* Cs2AgAuCl5F in Fmm2: HSE06 (remark: doubtful: two programs disagree under PBEsol) computed bandgap energy 2.09 eV